Calculated properties

crystal  symmetry  case  theory  remark  E_em (radiative h⁺ capture, initial charge +1) [eV]
4H-SiC  P63mc  interstitial Ru  r²SCAN with HSE06 band edges  a lower state may be missing; a charge may not be stable; such peaks were too low in GaN  1.92